## Li₄NiZn₃ in P4/mmm, tetragonal, constrained to the Mg₄NiZn₃ lattice
BEEF-vdW results
density of states within about 0.2 eV of the Fermi level: 0.474 states/eV per atom

## CaIrGaZn in R3m
DFT-PBEsol results
density of states within about 0.2 eV of the Fermi level: 0.552 states/eV per atom
mean Fermi velocity: 4.736 10⁵ m/s
shear modulus (Hill average): 24.40 GPa
Young's modulus (Hill average): 65.72 GPa
elastic constant C11: 138.0 GPa
elastic constant C12: 86.92 GPa